First-principles data

PBEsol on r2SCAN geometries run on VN [P-6m2], Si migration by the vacancy mechanism, on N's site, paired with a vacancy of N, rich limits set by the pure elements or spontaneous vacancies, ignoring other compounds (remark: the same calculation in r2SCAN missed its lab check; a structure wasn't relaxed in its final electronic state; an upper bound; diffusion in real samples may be far faster) finished: activation energy of diffusion with equilibrium vacancies (V-rich) = 4.27 eV, activation energy of diffusion with equilibrium vacancies (N-rich) = 7.03 eV
rev-vdW-DF2 run on CH3 on Cp-precovered Rh(111) (1.9 Cp/nm²), 1.57 nm² cell finished: net Bader charge on the adsorbate = -0.19 e, work function change on adsorption = 0.00 eV, highest harmonic wavenumber of the adsorbate = 2992 cm-1